DFT results

At the DFT-LDA level, CsRbLi2Te2 [P4mm] shows a hole mass (harmonic mean over directions) of 0.653 m_e.
According to WC, K3TlIn2I6 [Cm] has a hole mass (harmonic mean over directions) of 1.183 m_e and an energy of mixing from KTlI2 and KInI2 in the R3m structure of -0.027 meV/atom.
At the r2SCAN meta-GGA level, Be2Mg2Se3S [Cm] (remark: doubtful) shows a hole mass (harmonic mean over directions) of 0.557 m_e.
According to AM05, In2BP3 [I-4m2] (remark: doubtful: the gap is so narrow that the bands may be inverted) has a hole mass (harmonic mean over directions) of 0.149 m_e.
According to r2SCAN meta-GGA, NaAlSnSe4 [I-4] (remark: doubtful) has a hole mass (harmonic mean over directions) of 1.680 m_e.
At the r2SCAN meta-GGA level, Zn2SnTe4 [I-4] shows a hole mass (harmonic mean over directions) of 0.223 m_e.
According to r2SCAN meta-GGA, Zn3SeTe2 [P3m1] has a hole mass (harmonic mean over directions) of 0.242 m_e.
According to HSE06 hybrid DFT, KCuO [Cmcm] (remark: doubtful) has a hole mass (harmonic mean over directions) of 0.999 m_e.
At the r2SCAN meta-GGA level, Cs3Au2Cl [Immm] shows a hole mass (harmonic mean over directions) of 0.948 m_e.
According to AK13, CaO3 [Aea2] has a hole mass (harmonic mean over directions) of 2.472 m_e.
At the TASK level, CsRbHgTe [F-43m] (remark: doubtful) shows a hole mass (harmonic mean over directions) of 1.317 m_e.
At the DFT (PBEsol) level, Ba2CdCaSe4 [P2/m] shows a hole mass (harmonic mean over directions) of 0.392 m_e, a shear modulus (Hill average) of 20.94 GPa, a Young's modulus (Hill average) of 54.82 GPa, a Poisson's ratio (Hill average) of 0.309 and a longitudinal speed of sound in a polycrystal of 3.777 km/s.
According to DFT (PBEsol), Sr3ZnO4 [I-42m] has a hole mass (harmonic mean over directions) of 4.065 m_e.
According to r2SCAN meta-GGA, Ba2HfZrSi2O10 [P-1] (remark: doubtful) has a hole mass (harmonic mean over directions) of 2.419 m_e.
According to DFT (PBEsol), Al5P4As [R3m] has a hole mass (harmonic mean over directions) of 0.363 m_e, a shear modulus (Hill average) of 44.43 GPa, a Young's modulus (Hill average) of 113.3 GPa, an elastic constant C11 of 151.8 GPa and an elastic constant C12 of 54.53 GPa.
At the rVV10 level, lithium hafnium chloride [R-3] shows a hole mass (harmonic mean over directions) of 1.186 m_e, a shear modulus (Hill average) of 10.84 GPa, a Young's modulus (Hill average) of 27.49 GPa, an elastic constant C11 of 49.42 GPa and an elastic constant C12 of 15.72 GPa.